Calculated properties

## intermetallic V$_2$Pt$_9$Au (space group P4/mmm), neutral Au on the vanadium site ($\mathrm{Au_{V}}$), supercell size: 24 atoms
PBEsol+DMFT results
largest lasting moment of a d shell in the paramagnet: 0.589 μB
largest instantaneous moment of a d shell: 1.944 μB

## cobalt aluminum silicide (Co$_2$AlSi) (space group Fm$\bar{3}$m)
HSE06 results
net magnetic moment: 0.4 μB per atom

## strontium cobalt nitride (SrCo$_2$N$_2$) (space group I4/mcm), (100) surface, 6.0 Å thick film
HSE06 results
calculated band gap: 0.7 eV

## intermetallic IrCo (space group Pnma)
HSE06 results
calculated band gap: 0.0 eV

## As5P3 (space group P1)
rVV10 results
bulk modulus: 32 GPa

## ordered In$_{0.875}$Al$_{0.125}$ (space group Fm$\bar{3}$m), neutral missing In atom ($\mathrm{V_{In}}$) (next to 12 In), 32-atom supercell, Al-rich conditions
PBEsol results
remark: doubtful
formation energy: 0.1 eV

## bromellite (BeO), Sb replacing Be ($\mathrm{Sb_{Be}}$), 1 out of 24
PET-OMat-S (machine-learned potential) results
substitution energy: 9.8 eV

## LaPd9In2 (space group P4/mmm), Mg substituting for In, 1 in 4
r2SCAN results
density of states within about 0.4 eV of the Fermi level: 0.631 states/eV per atom